LuScSi$_{2}$O$_{7}$ in No. 5, -1.5% (001) biaxial strain
functional: vdW-DF-cx
conduction-band effective mass: 2.06 mₑ

ScSn$_{2}$TaO$_{6}$ in No. 38
functional: TPSS
conduction-band effective mass: 0.36 mₑ

ordered Hf$_{0.5}$Zr$_{0.5}$O$_{2}$ in No. 59, -2% (001) biaxial strain
functional: PBEsol
conduction-band effective mass: 0.96 mₑ

VF2 in P42/mnm, +1% biaxial strain in the (001) plane, other dimensions held
functional: PBE+U
conduction-band effective mass: 0.54 mₑ

ordered GaP$_{0.6}$As$_{0.4}$ in No. 160
functional: r2SCAN
remark: doubtful
conduction-band effective mass: 0.20 mₑ

ScNbO4 in P-4m2
functional: revPBE
remark: doubtful
conduction-band effective mass: 0.61 mₑ

H$_{2}$CdTiO$_{4}$ in No. 6
functional: LDA
conduction-band effective mass: 1.49 mₑ

CdHfCl6 in R-3m
functional: PBE
remark: doubtful
conduction-band effective mass: 1.85 mₑ

Cs2SiCl2F4 in I4/mmm, +0.5% biaxial strain in the (110) plane
functional: r2SCAN
conduction-band effective mass: 0.51 mₑ

SiC in No. 156, at 1.5 GPa
functional: RPBE
conduction-band effective mass: 0.35 mₑ
experimental value: SiC (α, P63mc) at ambient pressure: electron mass 0.6 m_e (averaged effective mass)

YSc2AlN4 in I-4m2
functional: PBEsol
conduction-band effective mass: 0.20 mₑ

Cd5ZnS5Se in P3m1
functional: PBEsol
conduction-band effective mass: 0.10 mₑ

ordered Hf$_{0.25}$Zr$_{0.75}$O$_{2}$ in No. 121, +1.5% (110) biaxial strain
functional: r2SCAN
conduction-band effective mass: 0.89 mₑ

ordered Mg$_{0.5}$Zn$_{0.5}$O in No. 156
functional: PBE+D3
conduction-band effective mass: 0.25 mₑ

ordered Ge$_{0.125}$Si$_{0.875}$C in No. 160, under uniaxial strain of -2% in the [0001] direction
functional: PBE
conduction-band effective mass: 0.44 mₑ

SnGeSSe$_{3}$ in No. 156
functional: RPBE+D3
remark: doubtful: the gap is so narrow that the bands may be inverted
conduction-band effective mass: 0.39 mₑ

CsRbGe$_{2}$Cl$_{6}$ in No. 6, under uniaxial strain of +1.6% in the [100] direction
functional: PBE
remark: doubtful
conduction-band effective mass: 0.89 mₑ

ordered In$_{0.25}$Sc$_{0.75}$N in No. 139
functional: PBEsol
conduction-band effective mass: 0.28 mₑ

TiSi$_{5}$N$_{8}$ in No. 82
functional: GFN1-xTB (tight binding)
conduction-band effective mass: 3.92 mₑ

Al2PAs in R3m
functional: PBE+D3
conduction-band effective mass: 0.31 mₑ

PbCd2Se3 in Imm2
functional: PBEsol
conduction-band effective mass: 0.34 mₑ

InGaAl2S6 in Pm
functional: PBE+D3(BJ)
conduction-band effective mass: 0.38 mₑ

zinc-blende InP in F-43m
functional: PBE+D4
conduction-band effective mass: 0.05 mₑ
experimental value: electron mass 0.077 m_e (conductivity)

K$_{2}$PdF$_{6}$ in No. 225
functional: r2SCAN
conduction-band effective mass: 1.96 mₑ